Computed values

AgAl4CoNiPt (space group Pmmm) by rMS-RPBEl -> density of states within about 0.2 eV of the Fermi energy 0.345 states/eV per atom, spin polarization P close to the Fermi level -18.51 %, maximum spin magnetic moment on a single atom 1.002 Bohr magnetons
Cu3Pd4Sn2 (space group C2/m), -2% isotropic strain within the (100) plane by PBEsol -> density of states within about 0.2 eV of the Fermi energy 0.288 states/eV per atom, ΔE vs. the undeformed cell 9.544 meV per atom, mean biaxial stress (tension positive) -5.153 GPa
La3Ru2Zn4 (space group C2/m) by PBEsol -> density of states within about 0.2 eV of the Fermi energy 0.585 states/eV per atom, Voigt–Reuss–Hill shear modulus 21.68 GPa, aggregate Young's modulus Y (VRH) 58.79 GPa, isotropic Poisson ratio (VRH) 0.356, polycrystalline longitudinal sound velocity 3.550 km/s, transverse sound velocity vt of the polycrystalline aggregate 1.679 km/s
BiSbW (space group I4/mmm), +0.8% uniaxial deformation along [001] by SCAN -> density of states within about 0.2 eV of the Fermi energy 0.414 states/eV per atom
AlLaNi (space group C2/m), +3.38% [010]/[100] shear strain by HSE06 -> density of states within about 0.2 eV of the Fermi energy 0.378 states/eV per atom, ΔE vs. the undeformed cell 3.938 meV per atom, shearing stress 1.786 GPa
AgPt5 (space group P4/mmm), +0.8% isotropic strain within the (100) plane by LDA -> density of states within about 0.2 eV of the Fermi energy 1.397 states/eV per atom, ΔE vs. the undeformed cell 2.257 meV per atom, mean biaxial stress (tension positive) 2.993 GPa
Cu6GaSb (space group Pmm2), under 10 GPa pressure by r2SCAN -> density of states within about 0.2 eV of the Fermi energy 0.246 states/eV per atom
RbHgBr3 (space group Pm-3m) by optB88-vdW -> density of states within about 0.2 eV of the Fermi energy 0.163 states/eV per atom, Voigt–Reuss–Hill shear modulus 10.71 GPa, aggregate Young's modulus Y (VRH) 28.81 GPa, elastic tensor component C11 56.56 GPa, elastic tensor component C12 18.18 GPa, elastic tensor component C44 7.10 GPa
Co5MoPtTa (space group P4/mmm) by LDA -> density of states within about 0.2 eV of the Fermi energy 0.913 states/eV per atom, spin polarization P close to the Fermi level -4.60 %, maximum spin magnetic moment on a single atom 0.205 Bohr magnetons
Co2Pt (space group Cmcm), -2.4% uniaxial deformation along [100] by PBEsol -> density of states within about 0.2 eV of the Fermi energy 0.784 states/eV per atom, spin polarization P close to the Fermi level -62.16 %, maximum spin magnetic moment on a single atom 1.741 Bohr magnetons, E_MCA (positive: easy axis, negative: easy plane) 0.495 meV per atom, uniaxial magnetocrystalline anisotropy constant Ku (positive for easy axis) 6.609 MJ/m³, M_orb for the most magnetic atomic species 0.053 Bohr magnetons
Cu2ZnSi2 (space group C2/m) by PBEsol -> density of states within about 0.2 eV of the Fermi energy 0.289 states/eV per atom
O2Y3 (space group R-3m), using the Y3N2 cell parameters by r2SCAN (remark: doubtful: the average over energy may be far from the value at the Fermi level itself, and can even change the other way) -> density of states within about 0.2 eV of the Fermi energy 0.704 states/eV per atom
CaY2Pt3 (space group P4/mmm) by N12 -> density of states within about 0.2 eV of the Fermi energy 0.473 states/eV per atom
Ni8N (space group Fm-3m), +0.5% uniaxial strain along [001] by rMS-RPBEl -> density of states within about 0.2 eV of the Fermi energy 1.134 states/eV per atom, spin polarization P close to the Fermi level -45.18 %, maximum spin magnetic moment on a single atom 0.772 Bohr magnetons
AgCuIr4 (space group Amm2), +2.4% axial strain along [010] at fixed cross-section by r2SCAN -> density of states within about 0.2 eV of the Fermi energy 1.177 states/eV per atom, ΔE vs. the undeformed cell 7.977 meV per atom, axial stress under uniaxial loading (tensile positive) 6.463 GPa
TiTaNiCu2 (space group P4/nmm) by r2SCAN+rVV10 (remark: doubtful) -> density of states within about 0.2 eV of the Fermi energy 0.436 states/eV per atom
CoFe3 (space group Immm), +3% isotropic strain within the (010) plane by BEEF-vdW -> density of states within about 0.2 eV of the Fermi energy 0.492 states/eV per atom, mean Fermi speed 4.491 10⁵ m/s, spin polarization P close to the Fermi level -34.75 %, maximum spin magnetic moment on a single atom 2.710 Bohr magnetons
B3Cr2Y2 (space group C2/m) by r2SCAN -> density of states within about 0.2 eV of the Fermi energy 0.589 states/eV per atom
Ge4IrPd2 (space group P-1), +2% axial strain along [001] at fixed cross-section by r2SCAN -> density of states within about 0.2 eV of the Fermi energy 0.310 states/eV per atom, ΔE vs. the undeformed cell 5.007 meV per atom, axial stress under uniaxial loading (tensile positive) 4.846 GPa
LaPd3Ge (space group Imma) by r2SCAN+rVV10 -> density of states within about 0.2 eV of the Fermi energy 0.496 states/eV per atom
KSe2Sm (space group R-3m) by MS-PBEl -> density of states within about 0.2 eV of the Fermi energy 1.094 states/eV per atom, mean Fermi speed 0.695 10⁵ m/s, spin polarization P close to the Fermi level 100 %, maximum spin magnetic moment on a single atom 5.142 Bohr magnetons
CdO (cadmium oxide) (space group Fm-3m), -2% isotropic strain within the (001) plane by LDA -> density of states within about 0.2 eV of the Fermi energy 0.130 states/eV per atom, ΔE vs. the undeformed cell 8.248 meV per atom, mean biaxial stress (tension positive) -5.506 GPa
Cu5Ir (space group R32) by PBEsol -> density of states within about 0.2 eV of the Fermi energy 0.483 states/eV per atom
Pd5PbAs (space group P4/mmm) by AM05 -> density of states within about 0.2 eV of the Fermi energy 0.454 states/eV per atom